Computed values

Compound & Symmetry & Theory & Formation energy referenced to the Cm phases of In$_5$GaAs$_2$Sb$_4$ and In$_5$GaP$_2$Sb$_4$ [meV/atom] \\
\hline
In$_5$GaAsPSb$_4$ & Cm & N12 & -0.149 \\